Simulation summary

TlSbF₆ (thallium(I) hexafluoroantimonate) (R-3m) was studied in HSE06+BSE, where its lowest direct exciton binding energy equals 2.075 eV, its E_opt (first bright exciton) equals 4.178 eV and its n_BSE(589 nm) equals 1.745.